DFT results

[DFT (LDA)] MgZn4Se4Te [Imm2]: effective mass of electrons = 0.10 m₀
[DFT-r2SCAN] ZrHgS2 [R-3m]: effective mass of electrons = 0.38 m₀
[DFT-r2SCAN] In3GaAl6As6Sb4 [C2]: effective mass of electrons = 0.09 m₀
[r2SCAN+rVV10] SnGeSTe [Pm]: effective mass of electrons = 0.30 m₀
[DFT-r2SCAN] AuCoS2 [P6_3/mmc]: effective mass of electrons = 0.54 m₀
[DFT-PBEsol] SrCa4S5 [C2/m] (remark: doubtful): effective mass of electrons = 0.40 m₀
[DFT-r2SCAN] Ta3NbSn2O12 [P1] (remark: doubtful): effective mass of electrons = 1.82 m₀
[DFT-r2SCAN] NaSrPb3B3N6 [R-3m]: effective mass of electrons = 0.38 m₀